Computed values

an O vacancy in amorphous InGaZnO4 of low density (4.75 g/cm³), 168-atom sample no. 3; DD-PBE0 + transition-state theory with r2SCAN prefactors (remark: a learned potential made the glass; not checked against measurements); log10 of the effective defect diffusivity in cm²/s at 100 °C, Fermi level at the conduction band minimum, including trapping at charge 0: -43.7; log10 of the effective defect diffusivity in cm²/s at 200 °C, Fermi level at the conduction band minimum, including trapping at charge 0: -34.5; log10 of the effective defect diffusivity in cm²/s at 300 °C, Fermi level at the conduction band minimum, including trapping at charge 0: -28.5; log10 of the effective defect diffusivity in cm²/s at 400 °C, Fermi level at the conduction band minimum, including trapping at charge 0: -24.2